Calculations on P4/nmm TaMoN(001) on P63mc AlN(10-10) with r2SCAN+rVV10 (remark: this method failed a lab check: work of separation) yield a work of separation of 1.79 J/m².

Calculations on an Ir(100) (Fm-3m)/PbZrO3(001) (Pbam) Schottky contact with r2SCAN+rVV10 with HSE06 band edges (remark: this method failed a lab check: a barrier's change between two metals on one substrate) yield an electron barrier of 1.77 eV and a hole barrier of 1.77 eV.